First-principles data

Within HSE06, a neutral Ti-on-W antisite in TiTaWMo in F-43m (32-atom cell) is found to have an electronic DOS in a window of about ±0.4 eV centered on the Fermi energy of 0.973 states/eV per atom. A free-standing 2D crystal of HBiSe2O6 in Cc (3 layers) was studied in HSEsol+SOC (remark: doubtful), where its ionization potential (IP) equals 6.51 eV. Within PBEsol, a phosphorus-on-silicon substitution (P(Si)) (site 8 of 9) in Sn6GeSi9 in Cm (1 in 27) is found to have a substitution energy of 0.30 eV. A nickel-on-iron substitution (Ni(Fe)) in ScFeAl5 in P4/mmm (1 in 4) was studied in SCAN (remark: doubtful: it includes the strain energy of another functional's geometry), where its substitution energy equals -1.17 eV. Within r2SCAN, a phosphorus-on-selenium substitution (P(Se)) in Pd8Zn2Se in P4/mmm (1 in 4) is found to have an electronic DOS in a window of about ±0.4 eV centered on the Fermi energy of 0.629 states/eV per atom. Within PBEsol0, a neutral vacant gallium site (Va(Ga)) in PdCuGaO4 in Imma (28-atom cell) (remark: doubtful: the k-mesh, or the interpolation on it, may be too coarse) is found to have a calculated largest spacing between adjacent energy levels near the Fermi level of 1.171 eV and a calculated HOMO-LUMO energy gap ΔE_HL of 0.853 eV. Within HSE06, the (11-20) surface of SrHgSn in P63mc (7.4 Å film) (remark: doubtful: it includes the strain energy of another functional's geometry) is found to have an E_surf of 0.66 J m⁻². Within HSE06, a (10-11) film of Fe3SnGe (about 8 Å thick (on the ordered crystal's own axes), with Os for the outermost Fe) (remark: doubtful) is found to have a WF of 4.81 eV. A lead-on-nickel substitution (Pb(Ni)) in L12 Ni3Al (1 in 24) was studied in HSE06 (remark: doubtful: the cell isn't fully relaxed), where its electronic DOS in a window of about ±0.4 eV centered on the Fermi energy equals 0.287 states/eV per atom, its degree of spin polarisation around E_F equals -0.39 %, its net μ_spin per cell equals 8.55 μ_B and its maximum atom-resolved spin moment equals 0.776 μ_B. A bismuth-on-hafnium substitution (Bi(Hf)) in BaHfS3 in Cmmm (1 in 6) was studied in r2SCAN, where its a-axis lattice constant equals 7.047 Å, its b equals 14.79 Å, its cell parameter along the c axis equals 4.974 Å, its mean dopant–neighbour distance over the 6 closest atoms equals 2.736 Å and its volume change per atom equals 3.543 %. Within LDA, Zr3Zn3N in Fd-3m (remark: doubtful: it includes the strain energy of another functional's geometry) is found to have a heat of formation of -0.90 eV atom⁻¹. Within HISS, the (10-10) face of Ti2Ni3Cu3 in R32 (9.8 Å film) (remark: doubtful: it includes the strain energy of another functional's geometry) is found to have an E_surf of 2.25 J m⁻².